First-principles data

Hf3TiRh4Si4 (Cc, monoclinic)
functional: PET-OMAD-S (machine-learned potential)
polycrystalline shear wave velocity: 2.910 km s⁻¹
elastic-constant Debye temperature TD: 391.3 K

Zn2SnGeAsSb3 (P1), at 0.5 GPa
functional: DFT-PBEsol
distance from Sb to its farthest first-shell neighbor: 2.812 Å
volume strain εV: -0.917 %